Computed values

low-density non-crystalline InGaZnO4 (mass density 4.75 g/cm³), O atom (bonded to 1 In and 2 Zn at 1.92 to 2.05 Å), defect-free quenched configuration #4 / LAK on r²SCAN geometries (remark: such values missed their lab check; a learned potential made the glass) / quadrupole coupling C_Q of ¹⁷O: 2.94 MHz